DFT results

KLuTe2 (R-3m) / PBEsol+U / CBM effective mass 0.42 m_e
Cd2Mg4S3Se3 (P3m1) / DFT (PBEsol) / atomic volume 25 Å³ per atom
indium bismuthide (InBi) (P4/nmm), +1.5% shear strain between [100] and [001] / WC / mean density of states in a window of roughly ±0.2 eV centred on EF 0.274 states/eV per atom / mean magnitude of the group velocity on the Fermi surface 6.533 10⁵ m/s
Sc6PtAuIn4 (I4/mmm) / DFT (PBEsol) / mean density of states in a window of roughly ±0.4 eV centred on EF 0.772 states/eV per atom